According to B3LYP-D4/C-PCM with 12 explicit outer waters, the monocation [Sr(OH)(H2O)7]⁺ in water solution (CN = 8, square antiprismatic, total spin 0) has an average Sr–O distance to the coordinated water molecules of 2.676 Å, an average Sr–OH bond length of 2.623 Å, an average number of H-bonds donated to outer-shell waters of 11.7 and a mean number of hydrogen bonds donated to the solute by outer-shell water molecules of 7.